At the level of a mean-field microkinetic model on r²SCAN+rVV10//rev-vdW-DF2 (worse than guessing on published processes), thermal ALD of Co on Co(0001) using Co(CH2CHCH2)(CO)3 and (CH3)2NNH2 (doses: 10 Pa for 2 s then 100 Pa for 10 s, with 5 s purges) (remark: this model missed its lab check; the model has no sink for the precursor's carbon, so any that stays limits growth; saturation is unsure, as dense layers rebuild the surface; unlimited, CVD-like growth from an endless supply of gas, with solid C favoured; the precursor alone deposits more if its residues can form a compound) shows a net areal density of Co atoms added per cycle at 300 °C of 6.2 atoms/nm² and a net areal density of Co atoms added per cycle at 400 °C of 17 atoms/nm².
At the rev-vdW-DF2 level, the reaction NH3* → NH2* + H* on Mo(321) precovered with 9.0 CO per nm² (1.11 nm² cell) (remark: this method missed its lab check on clean surfaces' barriers; the layer has a lower arrangement that the search missed; the search may have missed a lower arrangement of the layer) shows a forward activation barrier from the adsorbed reactant of 1.23 eV and a ΔE$_{TS}$ relative to the clean surface (gas-phase reference for both) of 0.30 eV.
At the HSE06-D3(BJ)//r²SCAN+rVV10 with a ωB97M-V cluster correction level, the etch step (*Si)(*SiH)2Si• + ClF3(g) → (*Si)(*SiH)2SiF + ClF2(g) (the dangling bond taking F from ClF3) on H/Si(110) at a coverage of one H on every top-layer Si atom (1.25 nm² cell) (remark: not checked against measurements; other bonds change too) shows a reaction energy from separated reactants to adsorbed products of -6.81 eV.
At the DD-r²SCAN level, the Mn$_\text{Ga}$-S$_\text{N}$ complex in wurtzite GaN [P6$_{3}$mc, #186] (in its lowest form at each charge) (remark: the pair may not be bound; not checked against measurements) shows a relaxation volume (charge state +2, electron reservoir at the VBM) of 12.0 Å³, a relaxation volume of the defect with charge +2, electron chemical potential at the CBM of 24.0 Å³, a strain derivative of the defect formation energy, dE_f/dε, for biaxial tension in the (001) plane, q = +2, E$_{F}$ at the VBM of -365 meV/%, a rate of change of the formation energy with uniaxial-stress tensile strain along [100], q = +2, Fermi energy at the valence band edge, lowest value over orientations of -147 meV/% and a formation energy change per unit tensile strain under [100] uniaxial stress, highest value over orientations, q = +2, E$_{F}$ at the valence band maximum of -75 meV/%.
At the TASK on r²SCAN geometries level, InGaZnO$_{4}$ (R3m) with [Tl_Ga] = 7.7×10²⁰ cm⁻³ (6.25% of all Ga sites) (crystal with Ga and Zn in separate layers, periodic array of neutral dopants, at the undoped r2SCAN lattice, no spin-orbit coupling) (remark: not checked against measurements) shows an energy shift of the top of the valence band on doping, with the cores of the host atoms lined up of 0.019 eV, a spectral weight P$_{Km}$(k) of the valence band edge state of 98 %, a Tl character at the top of the valence band of 0.1 %, a shift of the conduction band minimum on doping, referenced to the host atomic cores of -0.195 eV, a spectral weight retained by the conduction band edge of 92 % and a CBM weight on Tl of 11 %.
According to r²SCAN, the Na$_\text{Zn}$-H$_\text{i}$ complex in zincblende ZnS [F$\bar{4}$3m, #216] (in its lowest form at each charge) (remark: the pair may not be bound; not checked against measurements) has a relaxation volume (charge state -2, electron reservoir at the VBM) of 15.9 Å³, a relaxation volume of the defect with charge -2, electron chemical potential at the CBM of -2.9 Å³, a biaxial strain coefficient of the defect formation energy ((001) plane, tensile positive), lowest value over all orientations, charge state -2, Fermi energy at the valence-band edge of -63 meV/%, a largest (most positive) strain derivative of the formation energy among defect orientations, (001) biaxial tension, charge state -2, Fermi level at the valence band maximum of -62 meV/%, a rate of change of the formation energy with uniaxial-stress tensile strain along [110], q = -2, Fermi energy at the valence band edge, lowest value over orientations of -40 meV/% and a formation energy change per unit tensile strain under [110] uniaxial stress, highest value over orientations, q = -2, E$_{F}$ at the valence band maximum of -25 meV/%.
According to LAK with a full core hole on r²SCAN geometries, an O atom (of a hydroxyl; neighbours In at 2.19 Å (which has 6 O), In at 2.20 Å (6 O), Zn at 2.27 Å (4 O); H at 0.981 Å; 0.98 Å from the defect) at interstitial H (charge +1; as a hydroxyl; nearest metals In at 2.6 Å, In at 2.6 Å, Zn at 2.8 Å, Ga at 3.0 Å and Ga at 3.0 Å) in amorphous InGaZnO4 of low density (5.53 g/cm³) (remark: such values missed their lab check; a learned potential made the glass) has an O K-edge XAS onset shift vs. the same atom in the defect-free structure of 2.38 eV and an O K-edge XAS centroid shift vs. the same atom in the defect-free structure of 0.75 eV.
At the r²SCAN level, the N$_\text{O}$ defect in ordered Hf$_{0.5}$Zr$_{0.5}$O$_{2}$ [Pc, #7] (on the O site with 2 Hf + 1 Zr neighbours at a mean 2.11 Å, net spin 0 μB at charge +1 and 1 μB at charge 0) (remark: a lower electronic state was found; one charge is never the lowest (negative U); from an extrapolated curve; such values missed their lab check) shows a relaxation energy in charge state 0, from the equilibrium geometry of charge state +1 of 4.04 eV.